formula & symmetry & case & method & result \\
\hline
Ba$_3$B$_2$N$_4$ (barium nitridoborate) & Pm$\bar{3}$m & (211) facet & DFT (r2SCAN) & surface energy per unit area 1.9 J/m² \\
CuNiZrTe2 & P3m1 & (0001) surface & r2SCAN+rVV10 & surface energy per unit area 0.2 J/m² \\
Pb$_3$BaS$_4$ & Pm$\bar{3}$m & - & r2SCAN+rVV10 & ρ 6.62 g/cm^3; E$_{compound}$ − E$_{competing}$ phases 18 meV per atom; cohesive energy of the solid 4.08 eV/atom \\
(120) CuNi$_2$MgLi$_2$As$_3$ surface & Amm2 & non-spin-polarized & DFT (r2SCAN) & surface energy per unit area 0.9 J/m² \\
V$_2$Pb$_2$SrO$_8$ & R$\bar{3}$m & - & hybrid DFT (HSE06) & calculated direct band gap 4.59 eV; calculated energy gap including spin-orbit interaction 4.14 eV \\
TaSr$_4$O$_6$ & R$\bar{3}$c & - & DFT (r2SCAN) & volume 15 Å^3/atom \\
LiAlO2 & Fd-3m & - & GW (G0W0 from r2SCAN) & calculated bandgap 10.0 eV \\
CrMo$_3$C$_4$ & P$\bar{6}$m2 & - & DFT (r2SCAN) & volume 10 Å^3/atom \\
Ca3Ta2O8 & P-1 & - & hybrid DFT (HSE06) & calculated bandgap 5.6 eV \\
Ir9Zn5GaSi3 & P3m1 & - & DFT (r2SCAN) & ρ 15.42 g/cm^3; cohesive energy of the solid 5.37 eV/atom; N(E$_F$) 0.133 per eV per atom \\
Ag$_{47}$TlS$_{24}$ & P2/m & - & r2SCANh & calculated bandgap 2.0 eV \\
trigonal KY$_2$PTe$_2$ & #164 & - & r2SCAN+rVV10 & shear modulus of elasticity 30 GPa; Young's modulus 74 GPa \\